[r2SCAN+rVV10] Br4Cs2S in I4/mmm: effective mass of electrons in the (001) plane = 0.51 m_e
[DFT-r2SCAN] TlBaSrYCu2O7 in Pm: electron effective mass along b = 0.71 m_e, me* along a = 0.74 m_e
[r2SCAN+rVV10] Cr2MnRb2Se6 in C2/m: electron effective mass along b = 0.82 m_e, electron effective mass at 6° from the a axis = 0.97 m_e, electron effective mass me* at 6° from the (001) normal = 1.6 m_e
[r2SCAN+rVV10] Br8Ca3Cs2 in C2/m: electron effective mass along b = 0.40 m_e, effective electron mass at 6° to the a* axis = 0.45 m_e, effective electron mass at 6° to the c direction = 0.48 m_e
[r2SCAN+U] Mn2O16Ta4Zn3 in P1: me* (⊥ bc) = 4.4 m_e
[DFT-r2SCAN] Ca2Cl2O8S2 in C2/m: me*[001] = 1.1 m_e, electron effective mass along b = 12 m_e, me* (⊥ bc) = 18 m_e
[DFT-r2SCAN] KNaB12H12 in P1: me* (28° from [1−1−1]) = 0.52 m_e, me* (8° from [1−11]) = 0.55 m_e, me* (10° from [110]) = 0.59 m_e
[r2SCAN+U] BaCoOsO6 in P312: effective mass of electrons in the (001) plane = 4.3 m_e, me*[001] = 7.1 m_e
[r2SCAN+rVV10] C16H8F4I2N2O2 in P-1: me* (20° from [110]) = 0.82 m_e, me* (15° from [1−10]) = 2.8 m_e
[DFT-r2SCAN] magnesium orthostannate in P4122: effective mass of electrons in the (001) plane = 0.35 m_e, me*[001] = 0.36 m_e
[DFT-r2SCAN] IrNa3O8Y3 in R-3m: effective mass of electrons in the (001) plane = 17 m_e, me*[001] = 5.2 m_e
[DFT-r2SCAN] F6PdSn in R-3: effective mass of electrons in the (001) plane = 7.2 m_e, me*[001] = 34 m_e
[DFT-r2SCAN] wadeite-type K2O9Si3Ti: me*[001] = 1.9 m_e
[r2SCAN+rVV10] HgK2S4Ti in I-4: effective mass of electrons in the (001) plane = 0.85 m_e, me*[001] = 0.61 m_e
[r2SCAN+U+rVV10] FeFrI3 in C2/c: me* along a = 2.6 m_e, me*[001] = 6.3 m_e, electron effective mass along b = 13 m_e
[r2SCAN+rVV10] AgAs2Rb5 in P63/mmc: effective mass of electrons in the (001) plane = 0.28 m_e, me*[001] = 0.19 m_e
[r2SCAN+rVV10] BiLiPb2Se4 in P2/m: me* (2° from [101]) = 0.095 m_e, electron effective mass along b = 0.10 m_e, me* (3° from [10−1]) = 0.41 m_e
[DFT-r2SCAN] ErNa3Sc2Se6 in C2/m: electron effective mass along b = 0.57 m_e, electron effective mass at 4° from the a axis = 0.62 m_e, electron effective mass me* at 4° from the (001) normal = 1.1 m_e
[DFT-r2SCAN] germania in C2: me* (6° from [101]) = 0.44 m_e, electron effective mass along b = 0.46 m_e, me* (10° from [10−1]) = 0.56 m_e
[r2SCAN+rVV10] C12H12ClCuN4O4S4 in P-1: me* (9° from [110]) = 6.5 m_e, me* (10° from [1−10]) = 11 m_e
[DFT-r2SCAN] CdMg2O4Zn in I-42m: effective mass of electrons in the (001) plane = 0.28 m_e, me*[001] = 0.30 m_e
[r2SCAN+U+rVV10] CoNpI6 in C2/m: effective electron mass at 6° to the c direction = 3.8 m_e, electron effective mass along b = 17 m_e
[r2SCAN+U+rVV10] Cl7SeV3 in Cm: me*[001] = 3.8 m_e
[r2SCAN+rVV10] BHg2RbSe4 in I222: me* along a = 0.11 m_e, electron effective mass along b = 0.22 m_e, me*[001] = 0.24 m_e